Computed values

An I(S) center (site 4 of 4) in 8H-zinc(II) sulfide (with 12.5% iodine) was studied in r2SCAN (remark: doubtful: the moment doesn't fit the electron count, so bands are partly filled on this k-mesh), where its total spin moment per cell equals 0.817 μB and its largest local spin magnetic moment μ_spin equals 0.209 μB.

Within PBEsol, a neutral F vacancy in CsClF2 (R-3m) (32-atom cell) is found to have a total spin moment per cell of 1 μB and a largest local spin magnetic moment μ_spin of 0.455 μB.

A neutral Zn vacancy in Zn4SSe3 (P-43m) (32-atom cell) was studied in r2SCAN (remark: doubtful: the moment doesn't fit the electron count, so bands are partly filled on this k-mesh), where its total spin moment per cell equals 0.889 μB and its largest local spin magnetic moment μ_spin equals 0.133 μB.

A Mg(Ca) center in calcium ruthenium oxide (CaRuO4) (I41/amd, tetragonal) (substitution level 1/6) was studied in r2SCAN+rVV10, where its total spin moment per cell equals 0.000 μB and its largest local spin magnetic moment μ_spin equals 0.892 μB.

An I(Te) center (site 2 of 6) in CsSiTe3 (Cc, monoclinic) (substitution level 1/24) was studied in PBEsol+D3, where its total spin moment per cell equals 1 μB and its largest local spin magnetic moment μ_spin equals 0.358 μB.

A Cr(Si) center in silver orthosilicate (P42/n, tetragonal) (substitution level 1/4) was studied in MGGAC, where its total spin moment per cell equals 2 μB and its largest local spin magnetic moment μ_spin equals 1.773 μB.

A V(Sb)⁰ center in ordered AlP0.375As0.5Sb0.125 (Pm, monoclinic) (64-site supercell) was studied in r2SCAN, where its total spin moment per cell equals 1 μB and its largest local spin magnetic moment μ_spin equals 0.100 μB.

A N(i)⁰ center in strontium lanthanum iron oxide (Sr3LaFe4O12) (Im-3m, cubic) (40-site supercell) was studied in PBEsol (remark: doubtful), where its total spin moment per cell equals 24.96 μB.

An I(Te) center in cesium lead telluride (Cs2PbTe2) (C2/c, monoclinic) (substitution level 1/12) was studied in LDA, where its total spin moment per cell equals 0.995 μB and its largest local spin magnetic moment μ_spin equals 0.179 μB.

Within MS0, a V(As)⁰ center (site 3 of 4) in indium aluminum arsenide (InAl5As6) (R3, rhombohedral) (24-site supercell) (remark: doubtful) is found to have a total spin moment per cell of 1.001 μB.

Within PBEsol, an In(Ti) center in wurtzite-derived zinc titanium nitride (substitution level 1/8) (remark: doubtful: the moment doesn't fit the electron count, so bands are partly filled on this k-mesh) is found to have a total spin moment per cell of 0.677 μB and a largest local spin magnetic moment μ_spin of 0.065 μB.

A neutral Pt vacancy (site 1 of 3) in MnPt7 (I4/mmm) (32-atom cell) was studied in HSE03 (remark: doubtful), where its total spin moment per cell equals 3.907 μB.

Within PBEsol, Pt substituting for Fe in FeGa3 (P42/mnm) (1 in 8) (remark: doubtful: the moment doesn't fit the electron count, so bands are partly filled on this k-mesh) is found to have a total spin moment per cell of 1.852 μB and a largest local spin magnetic moment μ_spin of 0.589 μB.

An In(Sr) center in double perovskite strontium aluminum tantalate (substitution level 1/8) was studied in r2SCAN, where its total spin moment per cell equals 1 μB and its largest local spin magnetic moment μ_spin equals 0.474 μB.

Pt substituting for Ni (site 1 of 2) in Cs4CdNi3F12 (R-3m) (1 in 6) was studied in PBEsol (remark: doubtful: the cell isn't fully relaxed), where its total spin moment per cell equals 12 μB and its largest local spin magnetic moment μ_spin equals 1.661 μB.

N substituting for O in AcOH (R-3m) (1 in 8) was studied in PBEsol, where its total spin moment per cell equals 1 μB and its largest local spin magnetic moment μ_spin equals 0.595 μB.

Sb substituting for Mo in WMoSSe3 (P-6m2) (1 in 6) was studied in r2SCAN (remark: doubtful), where its total spin moment per cell equals 0.360 μB and its largest local spin magnetic moment μ_spin equals 0.147 μB.

Within r2SCAN, a Bi(Te) center in BaH2TeO2F4 (Pmn21, orthorhombic) (substitution level 1/4) is found to have a total spin moment per cell of 1 μB and a largest local spin magnetic moment μ_spin of 0.151 μB.

Within PBEsol, Al substituting for Fe in Sc2FePt (Fm-3m) (1 in 8) (remark: doubtful) is found to have a total spin moment per cell of 1.975 μB.

A Gd(In) center in indium monoantimonide (with 6.25% gadolinium) was studied in PBEsol (remark: doubtful), where its total spin moment per cell equals 7.225 μB and its largest local spin magnetic moment μ_spin equals 7.013 μB.

Within r2SCAN, a Sn(As) center in Ba2MnAs2O8 (P-1, triclinic) (substitution level 1/4) is found to have a total spin moment per cell of 9 μB and a largest local spin magnetic moment μ_spin of 4.186 μB.

A F(O) center (site 2 of 2) in magnesium vanadium oxide (Mg5VO6) (C2/m, monoclinic) (substitution level 1/18) was studied in PBEsol, where its total spin moment per cell equals 9.926 μB and its largest local spin magnetic moment μ_spin equals 2.525 μB.

Within PBEsol, N substituting for O (site 2 of 3) in Cs2LiMnO4 (Cmc21) (1 in 16) is found to have a total spin moment per cell of 7 μB and a largest local spin magnetic moment μ_spin of 1.438 μB.

A Cr(Ru) center in B20 RuGe (substitution level 1/16) was studied in AM05 (remark: doubtful: the moment doesn't fit the electron count, so bands are partly filled on this k-mesh), where its total spin moment per cell equals 2.475 μB and its largest local spin magnetic moment μ_spin equals 2.445 μB.

Within HSE06, a V(Cu)⁰ center in manganese copper telluride (MnCu3Te4) (P-43m, cubic) (32-site supercell) is found to have a total spin moment per cell of 10.11 μB and a largest local spin magnetic moment μ_spin of 4.044 μB.

A V(Sb)⁰ center in FrNa2SbS4 (I-42m, tetragonal) (32-site supercell) was studied in PBEsol, where its total spin moment per cell equals 5 μB and its largest local spin magnetic moment μ_spin equals 0.948 μB.

Zn substituting for Mn in CsMnF4 (P4/n) (1 in 4) was studied in r2SCAN+rVV10, where its total spin moment per cell equals 11 μB and its largest local spin magnetic moment μ_spin equals 3.293 μB.

Within PBEsol, a V(O)⁰ center (next to 3 Cr and 2 Mg) in magnesium chromite (Cmcm, orthorhombic) (42-site supercell) (remark: not the ground state) is found to have a total spin moment per cell of 36 μB and a largest local spin magnetic moment μ_spin of 2.514 μB.

A V(Sc)⁰ center (site 1 of 2) in scandium gallium aluminum nitride (Sc2GaAl3N6) (P3m1, trigonal) (48-site supercell) was studied in r2SCAN-L (remark: doubtful: the moment doesn't fit the electron count, so bands are partly filled on this k-mesh), where its total spin moment per cell equals 2.164 μB and its largest local spin magnetic moment μ_spin equals 0.212 μB.

A N(O) center (site 3 of 5) in magnesium chromate(VI) (C2/m, monoclinic) (substitution level 1/32) was studied in MS0, where its total spin moment per cell equals 1 μB and its largest local spin magnetic moment μ_spin equals 0.527 μB.

Within HSE03, an O(i)⁰ center in intermetallic Fe6PdNi5 (Cmmm, orthorhombic) (36-site supercell) (remark: doubtful) is found to have a total spin moment per cell of 66.51 μB.

A Si(Sb) center (site 1 of 2) in Ba3Sb2O (Pbam, orthorhombic) (substitution level 1/16) was studied in HSE06, where its total spin moment per cell equals 1 μB and its largest local spin magnetic moment μ_spin equals 0.277 μB.